First-principles data

TiV3In2Ge2 (P3m1) was studied in PBEsol, where its E$_{f}$ equals 0.07 eV atom⁻¹.